DFT results

PtScP (#62) / r2SCAN+rVV10 / plasmonic figure of merit −ε′/ε″ at 1550 nm 0.00 / 1550 nm reflectivity 47 % / ΔR between polarizations at 1550 nm 6 points
ZnBaSbF (#129) / r2SCAN+rVV10 / plasmonic figure of merit −ε′/ε″ at 1550 nm 0.00 / 1550 nm reflectivity 22 % / visible light transmittance of a film 10 nm thick 53 % / ΔR between polarizations at 1550 nm 0 points